compound	case	functional	remark	⁷¹Ga quadrupolar coupling constant C_Q [MHz]
amorphous Ga-Zn oxide (Ga:Zn = 1:1)	Ga atom (bonded to 4 O; 3.79 Å from the defect) at an O vacancy holding one H (charge +1; as H on metal; the missing O was bonded to 2 Ga and 2 Zn; nearest metals Ga at 1.8 Å, Zn at 2.0 Å, Ga at 2.5 Å, Zn at 2.7 Å and Zn at 2.9 Å)	HSE06 on r²SCAN geometries	such values missed their lab check; a learned potential made the glass; the sign means little, as η is near 1	11.6
amorphous InGaZnO4	Ga atom (bonded to 4 O at 1.80 to 1.92 Å), defect-free, quenched sample 1	HSE06 on r²SCAN geometries	such values missed their lab check; a learned potential made the glass	13.1